Compound & Symmetry & Functional & Cell volume per atom [Å³ per atom] \\
\hline
YZrAs & I4/mmm & HSE06 hybrid DFT & 21.9 \\
CuAl2Se3Cl & Cm & GGA-PBEsol & 23.5 \\
ZnSeSC2O6F6 & R3 & HSE06+D3(BJ) & 13.7 \\
CaAlGeH & P3m1 & GGA-PBEsol & 17.1 \\
CuSn2Sb & R3m & PET-OMAD-S (machine-learned potential) & 23.7 \\
Ga5As4Sb & Imm2 & GGA-PBEsol & 23.8 \\
CuPt-ordered Ga2PAs & R3m & PET-OMAD-S (machine-learned potential) & 21.4 \\
AlGa2BSb3As & Pm & GGA-PBEsol & 24.2 \\